First-principles data

GeNiO$_3$ [R32, #155] was studied in DFT (PBEsol), where its calculated band gap equals 0.83 eV. Zn2AlBiO6 [R3] was studied in DFT-LDA, where its volume equals 10.5 Å³/atom. CoMo$_3$Rh$_4$ [Cmm2, #35] was studied in r2SCAN meta-GGA, where its volume equals 14.0 Å³/atom. Ag$_2$RbSe$_2$Tl [C2/m, #12] was studied in r2SCAN meta-GGA, where its volume equals 28.0 Å³/atom. B-O$_5$Ta$_2$ (+2% (100) biaxial strain) was studied in HSE06 hybrid DFT, where its calculated band gap equals 4.65 eV. Experiment gives unstrained O5Ta2 (phase not stated) a band gap of 3.9 eV. Co$_2$MgPb [P4/mmm, #123] was studied in DFT (PBEsol), where its density equals 9.990 g/cm³, its mean distance to the nearest neighbour equals 2.670 Å, its lattice constant a equals 4.183 Å, its lattice constant c equals 3.319 Å and its mean distance from the Pb site to its 14 nearest neighbours equals 2.845 Å. Pd2AgCu2In [P-6m2] was studied in SevenNet-l3i5 (machine-learned potential), where its energy of formation equals -0.14 eV/atom. Within DFT (PBEsol), CuGa$_2$SbSe$_2$ [I$\bar{4}$m2, #119] is found to have an energy of formation of -0.29 eV/atom.